First-principles data

the 180° domain wall on (100) in polar orthorhombic (Pca21) Hf0.5Zr0.5O2, with the tetragonal pattern kept and the polar layers in register, cations ordered in planes that alternate along a / DFT-PBEsol (remark: not checked against measurements) / domain wall energy per unit area: 215 mJ/m² / Em of the whole wall for one step, with O retained in its cation tetrahedron: 110.8 mJ/m² / polarisation jump ΔP across the wall, oxygen not leaving its cation tetrahedron: 109.0 μC/cm2
180-degree domain wall lying in (010) in ferroelectric Pca21 HfO2, with the tetragonal pattern kept and the polar layers shifted by half a cell, strained across the polar axis by -3% along a and 0% along b / DFT-PBEsol (remark: not checked against measurements) / domain wall energy per unit area: 357 mJ/m² / Em of the whole wall for one step, with O retained in its cation tetrahedron: 93.7 mJ/m² / polarisation jump ΔP across the wall, oxygen not leaving its cation tetrahedron: 117.0 μC/cm2
180° domain wall on the (21-30) plane in wurtzite ZnO, an IDB* with a kink every 2½ cells, whose step moves those kinks, at -2% biaxial strain across the polar axis / DFT-PBEsol (remark: not checked against measurements) / domain wall energy per unit area: 207.4 mJ/m² / Peierls barrier of the domain wall per unit area: 113.1 mJ/m² / ΔP between the adjacent domains: 188.1 μC/cm2
180-degree domain wall lying in (100) in ferroelectric Pca21 ZrO2, with the tetragonal pattern kept and the polar layers in register, strained across the polar axis by +1.5% along a and 0% along b / HSE06 on r2SCAN+rVV10 geometries (remark: not checked against measurements) / domain wall energy per unit area: 160.3 mJ/m² / Em of the whole wall for one step, with O retained in its cation tetrahedron: 79.9 mJ/m²
the 180° domain wall on (31-40) in wurtzite AlN, an IDB* with a kink every 3½ cells, whose step moves those kinks, at +5% biaxial strain across the polar axis / LDA on r2SCAN+rVV10 geometries (remark: not checked against measurements) / domain wall energy per unit area: 217.8 mJ/m² / Peierls barrier of the domain wall per unit area: 72.8 mJ/m²
180-degree domain wall lying in (010) in ferroelectric Pca21 Zr0.75Hf0.25O2, with the tetragonal pattern kept and the polar layers shifted by half a cell, cations ordered with one Hf in each 12-atom cell / DFT-PBEsol (remark: not checked against measurements) / domain wall energy per unit area: 292.6 mJ/m² / Em of the whole wall for one step, with O retained in its cation tetrahedron: 70.1 mJ/m² / polarisation jump ΔP across the wall, oxygen not leaving its cation tetrahedron: 108.9 μC/cm2
180° domain wall on the (11-20) plane in wurtzite Al0.250In0.750N, the armchair inversion boundary, one random arrangement of 240 sites / r2SCAN on r2SCAN+rVV10 geometries (remark: not checked against measurements) / domain wall energy per unit area: 269 mJ/m² / average domain wall migration barrier per unit area for a one-step advance of a flat wall: 270 mJ/m²
180° domain wall on the (31-40) plane in wurtzite InN, an IDB* with a kink every 3½ cells, whose step moves those kinks / DFT-PBEsol (remark: not checked against measurements; one structure has almost no gap) / domain wall energy per unit area: 228.1 mJ/m² / Peierls barrier of the domain wall per unit area: 97.8 mJ/m²
180° domain wall on the (10-10) plane in wurtzite CuBr, the zigzag inversion boundary IDB*, at +3% biaxial strain across the polar axis / DFT-PBEsol (remark: not checked against measurements) / domain wall energy per unit area: 7.6 mJ/m² / Peierls barrier of the domain wall per unit area: 81.8 mJ/m² / ΔP between the adjacent domains: 54.2 μC/cm2
the 180° domain wall on (21-30) in wurtzite GaN, an IDB* with a kink every 2½ cells, whose step moves those kinks, at -1% biaxial strain across the polar axis / DFT (r2SCAN) (remark: not checked against measurements) / domain wall energy per unit area: 389 mJ/m² / Peierls barrier of the domain wall per unit area: 224.8 mJ/m² / ΔP between the adjacent domains: 275.1 μC/cm2